At the DFT-r2SCAN level, FeCo₇Cu intermetallic (R3, #146) shows a largest atom-resolved magnetic moment of 2.94 Bohr magnetons, a magnetization of 1.88 T, a modulus of the electron spin polarization P(E_F) of 66 % and a magnetic energy difference ΔE = E_other − E_FM (lowest-energy other order) of 139.4 meV per magnetic atom.

At the PBEsol, Reuss's bound at 300 K level, magnesium tin phosphide (MgSnP₂) (I-42d, #122) shows a Reuss-averaged bulk modulus at 300 K (PBEsol) of 59.2 GPa.

At the DD-r2SCANH with spin-orbit coupling level, BaCa2Br6 (P-31m) shows a calculated VBM–CBM gap of 7.47 eV.

According to DFT-r2SCAN, manganese palladium oxide (MnPdO₂) (C2/m, #12) has a net spin moment of 0.00 μ_B/atom.

At the r2SCAN+rVV10 level, Na2LiAs (Cmcm) shows a formation energy of -0.57 eV atom⁻¹.

Experimentally, PbZrO3 (Pm-3m) has a density of 7.9826 g/cm³ (cubic perovskite, 520 K, X-ray density from lattice constant). At the DFT-r2SCAN level, cubic PZO (Pm-3m, #221) shows a density of 7.99 g cm⁻³, a ΔE vs. competing phases of 92 meV per atom and an atomization energy per atom of 6.06 eV atom⁻¹.

At the DFT-r2SCAN level, lutetium(III) selenide (Pnma, #62) shows a net spin moment of 0.00 μ_B/atom.

According to r2SCANh, rubidium manganese chloride (Rb₂MnCl₅) (P4/mmm, #123) has a calculated direct band gap of 1.99 eV and a density of 2.74 g cm⁻³.